Within r2SCAN (VASP, free layers: 2, k points: 12, layers: 4), atomic oxygen on a Ru monolayer on Rh/Ru(0001) at a strain of -1% is found to have an adsorption energy ΔE_O at θ = 1/4 ML of -3.00 eV and a surface-normal vibrational wavenumber of O at 1/4 ML of 500 cm-1.
Within BEEF-vdW (VASP, free layers: 2, k points: 12, layers: 4, spin orbit: False), oxygen on Re(0001) is found to have an adsorption energy ΔE_O at θ = 1/4 ML of -3.46 eV and a surface-normal vibrational wavenumber of O at 1/4 ML of 526 cm-1.
oxygen on a monolayer of Ru on Re(0001) was studied in r2SCAN (VASP, free layers: 2, k points: 12, layers: 6), where its adsorption energy ΔE_O at θ = 1/4 ML equals -3.09 eV and its work function at 1/4 ML relative to the clean surface equals 0.52 eV.
atomic oxygen on a Ni monolayer on Cu/Ni(111) at a strain of +4.8% was studied in r2SCAN (VASP), where its adsorption energy ΔE_O at θ = 1/4 ML equals -2.86 eV and its surface-normal vibrational wavenumber of O at 1/4 ML equals 458 cm-1.
Within r2SCAN (VASP, free layers: 2, k points: 12, layers: 4), oxygen adsorbed on a single atomic layer of molybdenum over rhodium on osmium (0001) is found to have an adsorption energy ΔE_O at θ = 1/4 ML of -4.32 eV, a ΔE_ads(O, 1/4 → 1/2 ML) of -4.23 eV and a ΔE_ads(O, 1/2 → 1 ML) of -3.80 eV.
O/Tc(1 ML)/Ir(111) (ε = +4%) was studied in the mean of r2SCAN and BEEF-vdW, where its adsorption energy ΔE_O at θ = 1/4 ML equals -3.99 eV, its ΔE_ads(O, 1/4 → 1/2 ML) equals -3.63 eV, its ΔE_ads(O, 1/2 → 1 ML) equals -3.16 eV, its work function at 1/4 ML relative to the clean surface equals 0.01 eV, its surface-normal vibrational wavenumber of O at 1/4 ML equals 465 cm-1 and its energy to exchange the top two layers with adsorbed oxygen equals 0.38 eV/atom.
oxygen chemisorbed on a one-atom-thick gold overlayer on the (111) face of silver was studied in the mean of r2SCAN and BEEF-vdW, where its adsorption energy ΔE_O at θ = 1/4 ML equals 0.13 eV, its work function at 1/4 ML relative to the clean surface equals 0.76 eV and its energy to exchange the top two layers with adsorbed oxygen equals -0.14 eV/atom.
Within r2SCAN (VASP, four layers), O/Rh(1 ML)/Pt(111) (ε = +7%) is found to have an adsorption energy ΔE_O at θ = 1/4 ML of -2.84 eV, a ΔE_ads(O, 1/4 → 1/2 ML) of -2.27 eV and a ΔE_ads(O, 1/2 → 1 ML) of -1.90 eV.
Within HSE06 (our DFT code, free layers: 2, layers: 4), O/W(110) at -2% strain is found to have an adsorption energy ΔE_O at θ = 1/4 ML of -4.13 eV, a ΔE_ads(O, 1/4 → 1/2 ML) of -4.10 eV and a work function at 1/4 ML relative to the clean surface of -0.17 eV.
Within r2SCAN (VASP, four layers), O/Ir(1 ML)/Pd(111) (ε = +0.5%) is found to have an adsorption energy ΔE_O at θ = 1/4 ML of -2.37 eV and a work function at 1/4 ML relative to the clean surface of 0.11 eV.
Within BEEF-vdW (VASP), O/Cu(111) at +7.5% strain is found to have an adsorption energy ΔE_O at θ = 1/4 ML of -1.56 eV and a ΔE_ads(O, 1/4 → 1/2 ML) of -0.64 eV.
Within RPA (VASP, k points: 12), O/Pd(111) at -3% strain is found to have an adsorption energy ΔE_O at θ = 1/4 ML of -1.03 eV and a ΔE_ads(O, 1/4 → 1/2 ML) of -0.3 eV.
O/Rh(1 ML)/Os(0001) (ε = -1.3%) was studied in the mean of r2SCAN and BEEF-vdW, where its adsorption energy ΔE_O at θ = 1/4 ML equals -1.86 eV, its surface-normal vibrational wavenumber of O at 1/4 ML equals 503 cm-1 and its energy to exchange the top two layers with adsorbed oxygen equals 0.071 eV/atom.
Within r2SCAN (our DFT code, free layers: 3, k points: 18, layers: 6), atomic oxygen on a Re monolayer on Tc/Re(0001) at a strain of -2% is found to have an adsorption energy ΔE_O at θ = 1/4 ML of -3.66 eV and a work function at 1/4 ML relative to the clean surface of 0.14 eV.
Within RPA (VASP), oxygen on -3%-strained Tc_ML/Ir/Mo(110) is found to have an adsorption energy ΔE_O at θ = 1/4 ML of -4.82 eV.
Within PET-MAD (a learned potential), oxygen chemisorbed on a one-atom-thick aluminum overlayer on the (111) face of platinum is found to have an adsorption energy ΔE_O at θ = 1/4 ML of -5.45 eV, a ΔE_ads(O, 1/4 → 1/2 ML) of -6.09 eV, a ΔE_ads(O, 1/2 → 1 ML) of -6.62 eV and a surface-normal vibrational wavenumber of O at 1/4 ML of 466 cm-1.
oxygen on a monolayer of Pt on Cu on Pt(111) was studied in the mean of r2SCAN and BEEF-vdW, where its adsorption energy ΔE_O at θ = 1/4 ML equals -0.81 eV, its ΔE_ads(O, 1/4 → 1/2 ML) equals -0.25 eV, its ΔE_ads(O, 1/2 → 1 ML) equals 0.89 eV, its work function at 1/4 ML relative to the clean surface equals -0.06 eV, its surface-normal vibrational wavenumber of O at 1/4 ML equals 454 cm-1 and its energy to exchange the top two layers with adsorbed oxygen equals -0.12 eV/atom.
Within r2SCAN (our DFT code, four layers), chemisorbed oxygen on two monolayers of Re on Ag(111) at -2% strain is found to have an adsorption energy ΔE_O at θ = 1/4 ML of -3.93 eV.
Within r2SCAN (our DFT code, four layers), O/Y(0001) at +2% strain is found to have an adsorption energy ΔE_O at θ = 1/4 ML of -6.73 eV.
oxygen chemisorbed on a one-atom-thick niobium overlayer on the (110) face of tungsten was studied in r2SCAN (VASP, free layers: 2, k points: 12, layers: 4), where its adsorption energy ΔE_O at θ = 1/4 ML equals -5.06 eV, its ΔE_ads(O, 1/4 → 1/2 ML) equals -4.63 eV and its ΔE_ads(O, 1/2 → 1 ML) equals -3.74 eV.
atomic oxygen on a Fe monolayer on Rh/Fe(110) at a strain of +3% was studied in the mean of r2SCAN and BEEF-vdW, where its adsorption energy ΔE_O at θ = 1/4 ML equals -3.43 eV and its energy to exchange the top two layers with adsorbed oxygen equals 0.48 eV/atom.
O/Ru(0001) at +3% strain was studied in the mean of r2SCAN and BEEF-vdW, where its adsorption energy ΔE_O at θ = 1/4 ML equals -3.06 eV, its ΔE_ads(O, 1/4 → 1/2 ML) equals -2.33 eV, its ΔE_ads(O, 1/2 → 1 ML) equals -1.87 eV, its work function at 1/4 ML relative to the clean surface equals 0.25 eV, its surface-normal vibrational wavenumber of O at 1/4 ML equals 454 cm-1 and its energy to exchange the top two layers with adsorbed oxygen equals 0.00 eV/atom.
Within r2SCAN (VASP), oxygen chemisorbed on a one-atom-thick technetium overlayer on the (0001) face of ruthenium is found to have an adsorption energy ΔE_O at θ = 1/4 ML of -3.72 eV and a surface-normal vibrational wavenumber of O at 1/4 ML of 518 cm-1.
O/Ag(1 ML)/Os(0001) (ε = +1.6%) was studied in the mean of r2SCAN and BEEF-vdW, where its adsorption energy ΔE_O at θ = 1/4 ML equals -0.34 eV, its ΔE_ads(O, 1/4 → 1/2 ML) equals 0.8 eV, its ΔE_ads(O, 1/2 → 1 ML) equals 1.67 eV, its work function at 1/4 ML relative to the clean surface equals 1.47 eV, its surface-normal vibrational wavenumber of O at 1/4 ML equals 421 cm-1 and its energy to exchange the top two layers with adsorbed oxygen equals 0.22 eV/atom.
oxygen on +0.6%-strained Re_ML/Os/Ru(0001) was studied in BEEF-vdW (VASP, free layers: 2, k points: 12, layers: 4), where its adsorption energy ΔE_O at θ = 1/4 ML equals -3.29 eV, its ΔE_ads(O, 1/4 → 1/2 ML) equals -3.16 eV and its ΔE_ads(O, 1/2 → 1 ML) equals -2.85 eV.
O/Pt/Pd/Pt(111) was studied in the mean of r2SCAN and BEEF-vdW, where its adsorption energy ΔE_O at θ = 1/4 ML equals -1.14 eV and its energy to exchange the top two layers with adsorbed oxygen equals -0.033 eV/atom.
Within r2SCAN (VASP, cutoff ev: 650, free layers: 2, k points: 12, layers: 4, spin orbit: False), atomic oxygen on a Zr monolayer on Hf/Zr(0001) at a strain of +2% is found to have an adsorption energy ΔE_O at θ = 1/4 ML of -6.33 eV and a surface-normal vibrational wavenumber of O at 1/4 ML of 431 cm-1.
Within PET-MAD (a learned potential), O/Ti(1 ML)/Re(0001) (ε = +3%) is found to have an adsorption energy ΔE_O at θ = 1/4 ML of -6.68 eV, a ΔE_ads(O, 1/4 → 1/2 ML) of -6.75 eV, a ΔE_ads(O, 1/2 → 1 ML) of -6.17 eV and a surface-normal vibrational wavenumber of O at 1/4 ML of 505 cm-1.
O/Hf/Nb/Hf(0001) was studied in HSE06 (our DFT code, free layers: 2, k points: 18, layers: 4), where its adsorption energy ΔE_O at θ = 1/4 ML equals -6.49 eV.
Within r2SCAN (our DFT code, free layers: 2, k points: 12, layers: 4), O/Rh/Tc/Rh(111) is found to have an adsorption energy ΔE_O at θ = 1/4 ML of -1.90 eV and a ΔE_ads(O, 1/4 → 1/2 ML) of -1.19 eV.
Within RPA (GPAW), an oxygen adlayer on Os(0001) is found to have an adsorption energy ΔE_O at θ = 1/4 ML of -2.49 eV, a ΔE_ads(O, 1/4 → 1/2 ML) of -2.25 eV and a ΔE_ads(O, 1/2 → 1 ML) of -1.51 eV.
Within the mean of r2SCAN and BEEF-vdW, oxygen on a monolayer of Co on Cu on Ni(111) at +3% strain is found to have an adsorption energy ΔE_O at θ = 1/4 ML of -2.99 eV, a surface-normal vibrational wavenumber of O at 1/4 ML of 454 cm-1 and an energy to exchange the top two layers with adsorbed oxygen of 0.37 eV/atom.